DFT results

Ag3WO3F3 (space group R3) by GGA-PBEsol -> formation energy -1.42 eV/atom
K6H4IBr (space group C2/m) by optB88-vdW -> formation energy -0.94 eV/atom